1. AlSb (space group F-43m) doped with O to 1.1×10²¹ cm⁻³ (6.25% substitution of Sb), neutral dopants in periodic images, cell of undoped host at r2SCAN+rVV10, 3m, no SOC: HSE06 on r²SCAN geometries (remark: not checked against measurements) calculated mean energy of the second-lowest majority-spin impurity band in the gap (above the valence band edge) 1.67 eV, calculated bottom of the second-lowest majority-spin impurity band in the gap (above the valence band edge) 1.57 eV, calculated top of the second-lowest majority-spin impurity band in the gap (above the valence band edge) 1.82 eV, filling of the second-lowest majority-spin impurity band in the gap 0.0 %, share on O of the second-lowest majority-spin impurity band in the gap 4 %, share on O's neighbors of the second-lowest majority-spin impurity band in the gap 29 %